Computed values

chromium diboride (#166), +2.4% biaxial strain in the (10-10) plane, other dimensions held by HSE -> density of states N(E) averaged over approximately EF ± 0.2 eV 0.215 states/eV per atom
NaMoIn2F6 (#225) by MS1 (remark: doubtful) -> harmonic mean of the directional hole effective masses 8.207 m0
TiTcPtAl (#216) by HSE -> calculated min. direct gap 0.725 eV
beta-CuCNS (#160) by HSE06+BSE -> binding energy of the lowest Q = 0 exciton 0.418 eV, lowest optically allowed excitonic transition energy 3.254 eV, refractive index at 589 nm including excitonic effects 2.321
C8H7BrO2 (P-1) by HSE06+D3(BJ) -> me* 6.25 m0
Cs6TaNbPo8 (#215) by r²SCAN -> mean atomic volume 51.7 A^3/atom
PuMg2 (#227) by LDA -> lowest q = 0 optical phonon frequency ν_opt (minus sign if imaginary) 56.37 1/cm
Pb5GeO8 (P-1), +2% biaxial strain in the (001) plane by LAK (remark: doubtful) -> me* 1.41 m0
V8FeCoZn2 (#139) by r²SCAN (remark: doubtful) -> transverse acoustic velocity vT in polycrystalline form 3.166 km/s, Debye temperature derived from elastic moduli 445.5 K
La3Pt2Ge2 (#71) by optPBE-vdW -> mean atomic volume 25.8 A^3/atom
PbBiSbTe4 (#11) by HSE -> calculated band gap 0.81 eV
Sc2SbSe (#166), -3.6% biaxial strain in the (11-20) plane, other dimensions held by r2SCAN-L -> density of states N(E) averaged over approximately EF ± 0.2 eV 0.476 states/eV per atom, ⟨vF⟩ 4.908 10⁵ m/s
WSe3O12 (#5), -2% uniaxial strain along [001] by r²SCAN -> mean atomic volume 9.6 A^3/atom
nickel tantalate (#113) by r²SCAN -> calculated band gap 2.71 eV
CrMnCo4Al2 (#166) by PET-OMat-S (machine-learned potential) -> mean atomic volume 11.6 A^3/atom
InGeP (#8) by GGA-PBEsol (remark: without LO-TO splitting) -> top zone-centre optical mode 283 1/cm
Ca4Ni4Pb (C2/m) by PBEsol+DMFT -> calculated band gap 0.00 eV
InHgO (#67) by GGA-PBEsol -> density 9.279 g/cc, average nearest-neighbor distance ⟨dNN⟩ 2.297 Å, unit-cell edge length a 6.854 Å, length of lattice vector b 10.29 Å, lattice constant c 3.365 Å, average distance from the Hg site to its 2 nearest neighbors 2.145 Å
Sc3CoAg2 (#123), +1.5% biaxial strain in the (001) plane by PBEsol+SOC -> density of states N(E) averaged over approximately EF ± 0.2 eV 0.849 states/eV per atom, largest local spin magnetic moment μ_spin 0.697 μ_B, largest orbital moment magnitude on any atom 0.043 μ_B
CoRh3Bi4P4 (#1), -1% biaxial strain in the (100) plane by r²SCAN -> strain-induced change in total energy 3.271 meV/atom, average in-plane stress (tensile positive) -2.653 GPa
C18H10Cl2O2S2 (#2), at 4 GPa by mBJ -> me* 4.32 m0
diniobium carbide (#164) by MS-PBEl -> density of states N(E) averaged over approximately EF ± 0.2 eV 0.396 states/eV per atom, ⟨vF⟩ 3.105 10⁵ m/s
filled skutterudite CaFe4Sb12, spins ferromagnetic by SCAN (remark: doubtful: it includes the strain energy of another functional's geometry) -> formation energy per atom -0.14 eV per atom
Ag2CuSn2 (#139) by r²SCAN -> density of states N(E) averaged over approximately EF ± 0.2 eV 0.344 states/eV per atom